Calculated properties

Crystal & Space group & Functional & Superconducting temperature by anisotropic Eliashberg theory in r2SCAN [K] \\
\hline
LaPtPb & P-62m & anisotropic Eliashberg theory in r2SCAN & 0.0 \\
TiTaRu2 & Fm-3m & anisotropic Eliashberg theory in r2SCAN & 7.6 \\
Ti6CuGe & Pm-3 & anisotropic Eliashberg theory in r2SCAN & 0.0 \\
CuBe4 & P-3m1 & anisotropic Eliashberg theory in r2SCAN & 0.5 \\